We ran hybrid DFT (HSE06) on Pt on Hf's site in HfZrO4 (space group P21) (an ordered alloy) (remark: a charge may not be stable) and found that its zero-phonon energy for hole capture at a centre of charge -1 is 2.88 eV, its relaxation energy for hole capture in charge state -1 is 1.62 eV, its ⟨ħω⟩ (h⁺ capture, initial q = -1) is 48 meV, its lower-bound estimate of the Huang–Rhys parameter S for hole trapping in charge state -1 is 33.8, its classical barrier for nonradiative hole capture in charge state -1 is 0.25 eV and its free-to-bound emission peak (radiative hole capture, initial q = -1) is 1.26 eV.
We ran hybrid DFT (HSE06) on an O vacancy near the Al2O3/As-terminated GaAs(001) interface (4.0 Å into the amorphous Al2O3 from interface 1, the upper As-terminated (001) face of GaAs against Al2O3, at a site bonded to 3 Al) (remark: one site in one model) and found that its net spin moment, q = +2 is 0.00 Bohr magnetons and its minimum Al–Al distance across the vacancy (q = +2) is 3.34 Å.
When AlCo (space group Pm-3m) (in biaxial tension in (110), equal strains in the plane, free along its normal) is calculated with RPBE, the in-plane Cauchy stress (σ1 + σ2)/2 under 12% biaxial strain is 21.3 GPa, the in-plane Cauchy stress (σ1 + σ2)/2 under 14% biaxial strain is 21.2 GPa and the in-plane Cauchy stress (σ1 + σ2)/2 under 16% biaxial strain is 20.0 GPa.
We ran DD-PBE0 on HSE06 geometries on the Ta-Zr pair (TaHf–ZrHf) in HfO2 (space group Pca21) (charge 0, spin 1/2, about C1 symmetry) (remark: the electron may be partly the host's own) and found that its total net spin on hafnium atoms is 0.05 electrons, its total net spin on oxygen atoms is 0.24 electrons, its total net spin on tantalum atoms is 0.69 electrons and its total net spin on zirconium atoms is 0.02 electrons.
When an O atom (neighbours Ga at 1.79 Å (which has 4 O), Zn at 1.90 Å (4 O), Zn at 1.90 Å (4 O); 3.62 Å from the defect) at an O vacancy holding one H (charge -1; as H on metal; the missing O was bonded to 1 In, 1 Ga and 1 Zn; nearest metals Ga at 1.8 Å, Zn at 2.5 Å, In at 2.6 Å, Zn at 3.0 Å and In at 3.5 Å) in a-InGaZnO (In:Ga:Zn = 4:2:3) is calculated with LAK on r2SCAN geometries (remark: such values missed their lab check; a learned potential made the glass; it may ionize in a larger cell; metals trap two of the electrons, and in HSE06 such forms are almost never as stable as charge +1), the C_Q (e²qQ/h) of ¹⁷O is 3.77 MHz and the EFG asymmetry parameter η is 0.44.
When a Zn atom (bonded to 4 O; to 5 O without the defect; 2.70 Å from the defect) at an O vacancy (charge +2; the missing O was bonded to 1 Ga and 3 Zn; nearest metals Ga at 2.2 Å, Zn at 2.7 Å, Zn at 2.8 Å, Zn at 2.8 Å and Zn at 3.1 Å) in amorphous Ga-Zn oxide (Ga:Zn = 1:1) is calculated with HSE06 on r2SCAN geometries (remark: such values missed their lab check; a learned potential made the glass; includes a lasting rearrangement of the glass), the ⁶⁷Zn C_Q is -17.4 MHz.
We ran HSE06-D3(BJ)//r2SCAN+rVV10 with a ωB97M-V cluster correction on the etch step (*Ge)GeF3 + H2O(g) → *GeH + GeF3(OH)(g) (H2O breaking the last Ge-Ge back bond; once the site has reacted with 2 F2) on (110) surface of germanium with every outermost atom terminated by a single fluorine atom (1.36 nm² cell) (remark: r2SCAN+rVV10 missed its lab check on barriers; a higher saddle may lie on the way; the saddle covers only a later part of the step) and found that its E(TS) − E(adsorbed reactants) is 1.06 eV, its ΔETS vs. isolated reactants is 0.39 eV and its overall Ea (max. rise from any state to a later one, incl. desorption) is 1.06 eV.
When a substitutional Cd impurity at the Al site (CdAl) in Al3Ni2 (space group P-3m1) (the lowest of the inequivalent sites, rich limits set by the pure elements or spontaneous vacancies, ignoring other compounds) is calculated with optB86b-vdW on r2SCAN geometries (remark: not checked against measurements), the heat of solution of bulk cadmium at the Ni-rich limit is 0.39 eV and the heat of solution of bulk cadmium at the Al-rich limit is 1.42 eV.
When an O atom (neighbours Ga at 1.90 Å (which has 3 O), In at 2.10 Å (6 O), In at 2.17 Å (6 O); 2.13 Å from the defect) at an O vacancy (charge 0; the missing O was bonded to 1 In and 2 Ga; nearest metals Ga at 1.5 Å, Ga at 1.7 Å, In at 2.3 Å, In at 3.5 Å and In at 3.6 Å) in amorphous oxide of In and Ga in the atomic ratio 1:1 is calculated with LAK with a full core hole on r2SCAN geometries (remark: such values missed their lab check; a learned potential made the glass), the O K-edge absorption onset shift relative to the same atom without the defect is -1.05 eV and the shift of the intensity-weighted mean energy of the O K-edge absorption vs. the same atom with the defect absent is -0.21 eV.
When an H atom (neighbours In at 1.91 Å (which has 3 O), Zn at 1.99 Å (4 O), Zn at 2.07 Å (4 O); nearest O at 2.47 and 2.48 Å) at an O vacancy with one H 3.6 Å away (charge 0; as H on metal; the missing O was bonded to 3 In; the metals nearest to the vacant site are In at 2.0 Å, In at 2.0 Å, In at 2.7 Å, In at 3.4 Å and In at 3.5 Å) in amorphous In-Zn oxide (In:Zn = 2:1) is calculated with DFT (r2SCAN) (remark: not checked against measurements; a learned potential made the glass; it may ionize in a larger cell; this form is never the stable one in HSE06), the isotropic ¹H HFCC is 54.9 MHz, the ¹H HFCC (smallest-magnitude principal component) is 53.7 MHz, the ¹H A-tensor principal value (middle by absolute value) is 54.0 MHz and the ¹H hyperfine interaction along the principal axis of strongest coupling is 57.0 MHz.
When an O atom (neighbours Zn at 1.93 Å (which has 4 O), Zn at 1.98 Å (4 O), Zn at 1.99 Å (4 O), In at 2.39 Å (5 O); 2.51 Å from the defect) at interstitial H (charge -1; as H on metal; nearest metals In at 1.8 Å, In at 2.1 Å, Zn at 2.2 Å, Zn at 2.4 Å and Zn at 3.2 Å) in a-InGaZnO (In:Ga:Zn = 1:1:4) is calculated with HSE06 on r2SCAN geometries (remark: such values missed their lab check; a learned potential made the glass; usually not the lowest form at this charge), the C_Q (e²qQ/h) of ¹⁷O is -1.88 MHz and the EFG asymmetry parameter η is 0.32.
We ran transition-state theory on HSE06-D3(BJ)//r2SCAN+rVV10 on the reaction Si-H* + TaCl5 → Si-Cl* + TaHCl4 (ligand's swap with surface hydrogen) on Si(100)-(2×1), with one H on each dimer atom (1.18 nm² cell) (remark: not checked against measurements) and found that its log10(kf/s⁻¹) at 400 °C starting from the adsorbed pre-reaction complex is 4.6.